Calculated properties

According to DFT-r2SCAN, a Ga atom (bonded to 5 O; 3.73 Å from the defect) at interstitial H (charge -1; as a hydroxyl; nearest metals Ga at 2.3 Å, In at 2.5 Å, In at 2.5 Å, In at 2.8 Å and Ga at 3.1 Å) in amorphous InGaO_x (In/Ga = 1/2) (remark: not checked against measurements; a learned potential made the glass; metals trap two of the electrons, and in HSE06 such forms are almost never as stable as charge +1; includes a lasting rearrangement of the glass; without the cell's charged background, about 0.2 eV higher per unit of positive charge; with the core hole its sign may differ) has an initial-state Ga 1s core-level shift (CLS) from the mean Ga binding energy in the defect-free film of -0.13 eV and an initial-state Ga 1s core-level binding energy shift relative to the same atom in the defect-free structure of 0.07 eV.
According to DFT-r2SCAN, a Ga atom (bonded to 5 O; 3.66 Å from the defect) at an O vacancy holding one H (charge -1; as H on metal; the missing O was bonded to 2 Ga and 1 Zn; nearest metals Zn at 1.8 Å, Ga at 1.8 Å, Ga at 2.4 Å, Ga at 3.0 Å and Ga at 3.2 Å) in amorphous GaZnO_x (Ga/Zn = 2/1) (remark: not checked against measurements; a learned potential made the glass; it may ionize in a larger cell; metals trap two of the electrons; without the cell's charged background, about 0.2 eV higher per unit of positive charge; with the core hole its sign may differ) has an initial-state Ga 1s core-level shift (CLS) from the mean Ga binding energy in the defect-free film of -0.21 eV and an initial-state Ga 1s core-level binding energy shift relative to the same atom in the defect-free structure of -0.04 eV.
At the DFT-r2SCAN level, a Ga atom (bonded to 5 O; 3.95 Å from the defect) (the lower in shift of 2 such) at an O vacancy holding one H (charge -1; as H on metal; the missing O was bonded to 3 Ga; nearest metals Ga at 1.8 Å, Ga at 1.8 Å, Ga at 2.6 Å, Ga at 3.4 Å and Ga at 3.5 Å) in amorphous InGaO_x (In/Ga = 1/5) (remark: not checked against measurements; a learned potential made the glass; metals trap two of the electrons, and in HSE06 such forms are almost never as stable as charge +1; includes a lasting rearrangement of the glass; without the cell's charged background, about 0.2 eV higher per unit of positive charge; with the core hole its sign may differ) shows an initial-state Ga 1s core-level shift (CLS) from the mean Ga binding energy in the defect-free film of 0.01 eV and an initial-state Ga 1s core-level binding energy shift relative to the same atom in the defect-free structure of -0.12 eV.
At the DFT-r2SCAN level, a Ga atom (bonded to 4 O; 2.34 Å from the defect) at interstitial H (charge +1; as a hydroxyl; nearest metals Ga at 2.3 Å, In at 2.8 Å, Ga at 3.0 Å, Zn at 3.1 Å and Ga at 3.2 Å) in a-InGaZnO (In:Ga:Zn = 1:4:1) (remark: not checked against measurements; a learned potential made the glass; includes a lasting rearrangement of the glass; without the cell's charged background, about 0.2 eV higher per unit of positive charge; with the core hole its sign may differ) shows an initial-state Ga 1s core-level shift (CLS) from the mean Ga binding energy in the defect-free film of -0.05 eV and an initial-state Ga 1s core-level binding energy shift relative to the same atom in the defect-free structure of 0.23 eV.
At the DFT-r2SCAN level, a Ga atom (bonded to 4 O; 3.27 Å from the defect) at an O vacancy holding one H (charge -1; as H on metal; the missing O was bonded to 3 In and 1 Ga; nearest metals In at 1.9 Å, Ga at 2.1 Å, In at 2.1 Å, In at 2.6 Å and In at 3.3 Å) in amorphous InGaO_x (In/Ga = 2/1) (remark: not checked against measurements; a learned potential made the glass; the structure isn't a minimum in HSE06; it may ionize in a larger cell; metals trap two of the electrons, and in HSE06 such forms are almost never as stable as charge +1; without the cell's charged background, about 0.2 eV higher per unit of positive charge; with the core hole its sign may differ) shows an initial-state Ga 1s core-level shift (CLS) from the mean Ga binding energy in the defect-free film of -0.18 eV and an initial-state Ga 1s core-level binding energy shift relative to the same atom in the defect-free structure of -0.29 eV.
According to DFT-r2SCAN, a Ga atom (bonded to 4 O; 3.90 Å from the defect) at an O vacancy (charge 0; the missing O was bonded to 3 Ga; nearest metals Ga at 1.3 Å, Ga at 1.4 Å, Ga at 3.0 Å, Ga at 3.2 Å and Ga at 3.5 Å) in amorphous Ga-Zn oxide (Ga:Zn = 5:1) (remark: not checked against measurements; a learned potential made the glass; includes a lasting rearrangement of the glass; with the core hole its sign may differ) has an initial-state Ga 1s core-level shift (CLS) from the mean Ga binding energy in the defect-free film of 0.06 eV and an initial-state Ga 1s core-level binding energy shift relative to the same atom in the defect-free structure of -0.01 eV.
At the DFT-r2SCAN level, a Ga atom (with a share of the trapped electrons; neighbours O at 1.87, 1.99, 2.00 and 2.07 Å; nearest metal Ga at 2.47 Å; 2.6 Å from the defect) at interstitial H (charge -1; as a hydroxyl; nearest metals Zn at 2.4 Å, In at 2.6 Å, Ga at 2.6 Å, Ga at 2.6 Å and Zn at 2.7 Å) in a-InGaZnO (In:Ga:Zn = 1:3:6) (remark: not checked against measurements; a learned potential made the glass; metals trap two of the electrons, and in HSE06 such forms are almost never as stable as charge +1; without the cell's charged background, about 0.2 eV higher per unit of positive charge; with the core hole its sign may differ) shows an initial-state Ga 1s core-level shift (CLS) from the mean Ga binding energy in the defect-free film of 0.11 eV and an initial-state Ga 1s core-level binding energy shift relative to the same atom in the defect-free structure of 0.03 eV.
According to DFT-r2SCAN, a Ga atom (neighbours O at 1.83, 1.85, 1.85 and 1.88 Å; nearest metal In at 3.28 Å) in a-InGaZnO (In:Ga:Zn = 3:2:1) (quenched sample no. 5, free of defects) (remark: not checked against measurements; a learned potential made the glass) has an initial-state Ga 1s core-level shift (CLS) from the mean Ga binding energy in the defect-free film of -0.01 eV.
According to DFT-r2SCAN, a Ga atom (bonded to 4 O; 3.21 Å from the defect) at an O vacancy with one H 2.1 Å away (charge -1; as H on metal; the missing O was bonded to 3 Ga; the metals nearest to the vacant site are Ga at 1.4 Å, Ga at 1.6 Å, Ga at 2.2 Å, Ga at 3.2 Å and Ga at 3.6 Å) in amorphous Ga2O3 (remark: not checked against measurements; a learned potential made the glass; metals trap two of the electrons; without the cell's charged background, about 0.2 eV higher per unit of positive charge; with the core hole its sign may differ) has an initial-state Ga 1s core-level shift (CLS) from the mean Ga binding energy in the defect-free film of -0.25 eV and an initial-state Ga 1s core-level binding energy shift relative to the same atom in the defect-free structure of -0.26 eV.
At the DFT-r2SCAN level, a Ga atom (bonded to 5 O; 3.66 Å from the defect) at an O vacancy with one H 2.7 Å away (charge -1; as H on metal; the missing O was bonded to 1 In and 3 Zn; the metals nearest to the vacant site are Zn at 1.6 Å, Zn at 1.8 Å, In at 2.0 Å, Zn at 2.2 Å and Zn at 3.1 Å) in a-InGaZnO (In:Ga:Zn = 5:1:6) (remark: not checked against measurements; a learned potential made the glass; it may ionize in a larger cell; metals trap two of the electrons, and in HSE06 such forms are almost never as stable as charge +1; without the cell's charged background, about 0.2 eV higher per unit of positive charge; with the core hole its sign may differ) shows an initial-state Ga 1s core-level shift (CLS) from the mean Ga binding energy in the defect-free film of -0.07 eV and an initial-state Ga 1s core-level binding energy shift relative to the same atom in the defect-free structure of -0.11 eV.
At the DFT-r2SCAN level, a Ga atom (neighbours O at 1.84, 1.86, 1.97 and 2.06 Å; H at 1.66 Å; nearest metal In at 3.20 Å; 1.66 Å from the defect) at an O vacancy with one H 3.9 Å away (charge -1; as H on metal; the missing O was bonded to 1 In, 2 Ga and 1 Zn; the metals nearest to the vacant site are Ga at 1.8 Å, In at 2.0 Å, In at 2.2 Å, Zn at 2.5 Å and In at 3.2 Å) in a-InGaZnO (In:Ga:Zn = 1:2:1) (remark: not checked against measurements; a learned potential made the glass; the structure isn't a minimum in HSE06; metals trap two of the electrons, and in HSE06 such forms are almost never as stable as charge +1; without the cell's charged background, about 0.2 eV higher per unit of positive charge; with the core hole its sign may differ) shows an initial-state Ga 1s core-level shift (CLS) from the mean Ga binding energy in the defect-free film of -0.12 eV and an initial-state Ga 1s core-level binding energy shift relative to the same atom in the defect-free structure of -0.24 eV.
According to DFT-r2SCAN, a Ga atom (bonded to 4 O; 3.97 Å from the defect) at interstitial H (charge +1; as a hydroxyl; nearest metals Ga at 2.4 Å, Zn at 2.6 Å, Zn at 2.6 Å, Ga at 2.6 Å and Zn at 2.7 Å) in amorphous GaZnO_x (Ga/Zn = 1/1) (remark: not checked against measurements; a learned potential made the glass; without the cell's charged background, about 0.2 eV higher per unit of positive charge; with the core hole its sign may differ) has an initial-state Ga 1s core-level shift (CLS) from the mean Ga binding energy in the defect-free film of 0.43 eV and an initial-state Ga 1s core-level binding energy shift relative to the same atom in the defect-free structure of 0.04 eV.
At the DFT-r2SCAN level, a Ga atom (bonded to 4 O; 2.40 Å from the defect) at interstitial H (charge -1; as a hydroxyl; nearest metals Ga at 2.4 Å, In at 2.5 Å, In at 2.6 Å, Ga at 2.6 Å and Ga at 2.8 Å) in amorphous InGaO_x (In/Ga = 1/1) (remark: not checked against measurements; a learned potential made the glass; it may ionize in a larger cell; metals trap two of the electrons, and in HSE06 such forms are almost never as stable as charge +1; includes a lasting rearrangement of the glass; without the cell's charged background, about 0.2 eV higher per unit of positive charge; with the core hole its sign may differ) shows an initial-state Ga 1s core-level shift (CLS) from the mean Ga binding energy in the defect-free film of -0.02 eV and an initial-state Ga 1s core-level binding energy shift relative to the same atom in the defect-free structure of 0.08 eV.
At the DFT-r2SCAN level, a Ga atom (bonded to 5 O; 3.77 Å from the defect) at interstitial H (charge -1; as H on metal; nearest metals Zn at 1.7 Å, Zn at 2.0 Å, In at 2.4 Å, In at 2.8 Å and Ga at 3.6 Å) in a-InGaZnO (In:Ga:Zn = 2:3:1) (remark: not checked against measurements; a learned potential made the glass; usually not the lowest form at this charge; includes a lasting rearrangement of the glass; without the cell's charged background, about 0.2 eV higher per unit of positive charge; with the core hole its sign may differ) shows an initial-state Ga 1s core-level shift (CLS) from the mean Ga binding energy in the defect-free film of -0.46 eV and an initial-state Ga 1s core-level binding energy shift relative to the same atom in the defect-free structure of 0.15 eV.